Q: What does r2SCAN meta-GGA give for VMoCu$_{10}$ [C2/m, #12] (remark: doubtful)?
A: The heat of formation is 0.2 eV per atom.

Q: What does DFT (PBEsol) give for a neutral cobalt vacancy defect (VCo) in Y$_{3}$CoNi$_{2}$ [P4/mmm, #123] (cell size N$_{atoms}$ = 24)?
A: The average outward movement of the atoms coordinating the defect site is 0.009 Å and the displacement d$_{max}$ of the most displaced host atom is 0.065 Å.

Q: What does HSE12 give for a Zr$_{3}$NbC$_{2}$N$_{2}$(11-20) slab [R-3m, #166] (4.8 Å thick film)?
A: The computed band gap is 0.0 eV.

Task: estimate the HSE06 hybrid DFT result for a silicon atom occupying a gallium lattice site (SiGa) in Ni$_{3}$Ga$_{2}$Al [P-3m1, #164] (1 in every 12 substituted).
Answer: ΔE$_{sub}$ -0.2 eV